First-principles data

- Ga2O3 (space group C2/m), β-gallia-type structure, axes b < c < a, β = 104°, in compression along [001], other stresses relaxed: DFT-r2SCAN (remark: past the first instability in r2SCAN) transverse strain (perpendicular to the load and to [010], at 12% compressive strain) 7.4 %, transverse strain (perpendicular to the load and to [010], at 14% compressive strain) 8.5 %, transverse strain (perpendicular to the load and to [010], at 16% compressive strain) 9.6 %, transverse strain (perpendicular to the load and to [010], at 18% compressive strain) 10.7 %, transverse strain (perpendicular to the load and to [010], at 20% compressive strain) 11.9 %, transverse strain (perpendicular to the load and to [010], at 22% compressive strain) 13.1 %
- Sb2Te3 (space group R-3m), tetradymite structure, in tension along [10-10], other stresses relaxed: r2SCAN+rVV10 transverse strain (along [-12-10], at 1% tensile strain) -0.2 %, transverse strain (along [-12-10], at 2.5% tensile strain) -0.5 %, transverse strain (along [-12-10], at 5% tensile strain) -1.0 %
- tantalum trialuminide (space group I4/mmm, tetragonal), D0₂₂, uniaxial tension along [100], other stresses relaxed: DFT-r2SCAN transverse strain (perpendicular to the load and to [010], at 1% tensile strain) -0.1 %, transverse strain (perpendicular to the load and to [010], at 2.5% tensile strain) -0.3 %, transverse strain (perpendicular to the load and to [010], at 5% tensile strain) -0.5 %, transverse strain (perpendicular to the load and to [010], at 7.5% tensile strain) -0.6 %, transverse strain (perpendicular to the load and to [010], at 10% tensile strain) -0.6 %, transverse strain (perpendicular to the load and to [010], at 12.5% tensile strain) -0.4 %
- aluminium nitride (space group F-43m, cubic), stretched along [110], otherwise unconstrained: DFT-r2SCAN transverse strain (perpendicular to the load and to [001], at 1% tensile strain) 0.1 %, transverse strain (perpendicular to the load and to [001], at 2.5% tensile strain) 0.3 %, transverse strain (perpendicular to the load and to [001], at 5% tensile strain) 0.8 %, transverse strain (perpendicular to the load and to [001], at 7.5% tensile strain) 1.2 %, transverse strain (perpendicular to the load and to [001], at 10% tensile strain) 1.7 %, transverse strain (perpendicular to the load and to [001], at 12.5% tensile strain) 2.1 %
- pentamolybdenum trisilicide (space group I4/mcm, tetragonal), W5Si3-type, uniaxial tension along [001], other stress components relaxed: DFT-r2SCAN (remark: past the first instability in r2SCAN) transverse strain (along [100], at 25% tensile strain) -4.8 %, transverse strain (along [100], at 27.5% tensile strain) -5.1 %, transverse strain (along [100], at 30% tensile strain) -5.4 %, transverse strain (along [100], at 32.5% tensile strain) -5.7 %, transverse strain (along [100], at 35% tensile strain) -6.0 %, transverse strain (along [100], at 37.5% tensile strain) -6.3 %
- platinum dialuminide (space group Fm-3m, cubic), fluorite phase, compressive loading parallel to [100], uniaxial stress condition: DFT-r2SCAN (remark: past the first instability in r2SCAN) transverse strain (along [010], at 12% compressive strain) 4.6 %, transverse strain (along [010], at 14% compressive strain) 5.3 %, transverse strain (along [010], at 16% compressive strain) 6.1 %, transverse strain (along [010], at 18% compressive strain) 7.0 %, transverse strain (along [010], at 20% compressive strain) 8.0 %, transverse strain (along [010], at 22% compressive strain) 8.8 %
- SiO2 (space group P41212), α-cristobalite structure, in tension along [001], other stresses relaxed: DFT-r2SCAN (remark: past the peak, where the crystal may have given way; past the first instability in r2SCAN) transverse strain (along [100], at 52.5% tensile strain) -8.3 %
- cobalt monoaluminide (space group Pm-3m, cubic), [111] tensile test under a steady hydrostatic tensile preload of 2 GPa, otherwise free to deform, stress and strain zeroed after preloading: DFT-r2SCAN (remark: run without spin, though a magnetic state lies lower at the highest stress) transverse strain (perpendicular to the load and to [1-10], at 15% tensile strain) -2.6 %, transverse strain (perpendicular to the load and to [1-10], at 17.5% tensile strain) -3.0 %, transverse strain (perpendicular to the load and to [1-10], at 20% tensile strain) -3.4 %, transverse strain (perpendicular to the load and to [1-10], at 22.5% tensile strain) -3.9 %, transverse strain (perpendicular to the load and to [1-10], at 25% tensile strain) -4.3 %, transverse strain (perpendicular to the load and to [1-10], at 27.5% tensile strain) -4.7 %
- copper dialuminide (space group I4/mcm, tetragonal), C16 phase, under uniaxial tensile stress along [100]: DFT-r2SCAN transverse strain (along [010], at 9.4% tensile strain) -4.3 %, transverse strain (along [010], at 10% tensile strain) -4.6 %, transverse strain (along [010], at 11.2% tensile strain) -5.5 %, transverse strain (along [010], at 11.9% tensile strain) -6.0 %, transverse strain (along [010], at 12.5% tensile strain) -7.1 %
- niobium(III) nitride (space group Fm-3m, cubic), compression ∥ [100], all other σij = 0: DFT-r2SCAN (remark: in r2SCAN the structure is unstable, or nearly so, even before it's strained) transverse strain (perpendicular to the load and to [010], at 23% compressive strain) 11.4 %, transverse strain (perpendicular to the load and to [010], at 23.5% compressive strain) 12.2 %, transverse strain (perpendicular to the load and to [010], at 24% compressive strain) 13.5 %, transverse strain (perpendicular to the load and to [010], at 24.9% compressive strain) 15.6 %, transverse strain (perpendicular to the load and to [010], at 26% compressive strain) 18.0 %, transverse strain (perpendicular to the load and to [010], at 26.5% compressive strain) 20.1 %
- titanium(IV) oxide (space group P42/mnm, tetragonal), rutile-type structure, uniaxial tension along [110], other stresses relaxed: DFT-r2SCAN (remark: past the first instability in r2SCAN) transverse strain (along [001], at 1% tensile strain) -0.3 %, transverse strain (along [001], at 2.5% tensile strain) -0.8 %, transverse strain (along [001], at 5% tensile strain) -1.4 %, transverse strain (along [001], at 7.5% tensile strain) -1.9 %, transverse strain (along [001], at 10% tensile strain) -2.4 %, transverse strain (along [001], at 12.5% tensile strain) -2.7 %
- indium monophosphide (space group F-43m, cubic), ordered alloy with N on 1 of 8 P sites, neutral In8P7N supercell, space group F-43m, uniaxial tension along [111], all other stress components relaxed: DFT-r2SCAN (remark: past the peak, where the crystal may have given way) transverse strain (perpendicular to the load and to [1-10], at 10.3% tensile strain) -1.3 %